Task: estimate the PBEsol ΔSCF on HSE06 geometries result for an O atom (bonded to 1 H at 1.02 Å and 1 Si at 1.58 Å with an angle of 109°; bonded to the added H; 1.3 Å into the amorphous SiO2 from the interface at the C face (000-1) of 4H-SiC) at interstitial H (charge -1; 0.5 Å into the amorphous SiO2 from the interface at the C face (000-1) of 4H-SiC) in a stack of nitrided 4H-SiC/SiO2 stack with (0001) and (000-1) interfaces (remark: atoms' shifts narrowly missed their lab check; one small model of the interface; its carriers may lie in a trap of the stack's own; the H stays a proton, with its electrons on the stack's own atoms).
Answer: O 1s core-level shift relative to the same atom in the defect-free structure -2.02 eV, initial-state O 1s binding energy shift relative to the same atom in the defect-free structure -2.32 eV and screening part of the defect-induced O 1s core-level shift (same atom, with vs. without the defect) 0.30 eV

Task: estimate the r²SCAN ΔSCF result for an O atom (neighbours In at 2.05 Å (which has 4 O), In at 2.16 Å (5 O), In at 2.31 Å (6 O), In at 2.35 Å (6 O); 2.18 Å from the defect) at an O vacancy (charge +2; the missing O was bonded to 3 In and 1 Ga; nearest metals In at 2.4 Å, In at 2.4 Å, Ga at 2.5 Å, In at 2.6 Å and Ga at 3.1 Å) in indium gallium oxide (amorphous, 1 In per 1 Ga) (remark: not checked against measurements; a learned potential made the glass; includes a lasting rearrangement of the glass; without the cell's charged background, about 0.2 eV higher per unit of positive charge).
Answer: O 1s core-level binding energy shift relative to the O average in the defect-free film 0.05 eV

Task: estimate the PBEsol ΔSCF on r²SCAN+rVV10 geometries result for an O atom (in C6H19N3OTa; bonded to H and Ta, and to Hf of the surface; donating an H bond to O) of the adsorbed product of the step O-Ta(NMe2)4* + H2O → O-Ta(NMe2)3(OH)* + HNMe2 (earlier: Ta(NMe2)5 binds at O-H and loses NMe2 as HNMe2) on hydroxylated (-111) surface of monoclinic HfO2 with 2.3 terminal and 2.3 bridging OH groups per nm² (coverage = 0.76/nm2) (remark: not checked against measurements; the product may have lower forms).
Answer: XPS chemical shift of O 1s vs. O bonded to 2 H in H2O(g) -3.42 eV

Task: estimate the LAK ΔSCF on r²SCAN geometries result for an O atom (neighbours In at 2.22 Å (which has 5 O), In at 2.22 Å (5 O), In at 2.23 Å (5 O), In at 2.25 Å (6 O); 2.55 Å from the defect) at an O vacancy holding one H (charge +1; as H on metal; the missing O was bonded to 4 In; nearest metals In at 2.0 Å, In at 2.2 Å, In at 2.4 Å, In at 2.6 Å and In at 3.3 Å) in indium gallium oxide (amorphous, 3 In per 1 Ga) (remark: not checked against measurements; a learned potential made the glass; without the cell's charged background, about 0.2 eV higher per unit of positive charge).
Answer: O 1s core-level binding energy shift relative to the O average in the defect-free film 0.41 eV